niobium tungsten molybdenum sulfide NbW₂MoS₈ (space group Pmm2); vdW-DF3-opt2; formation energy: -1.0 eV/atom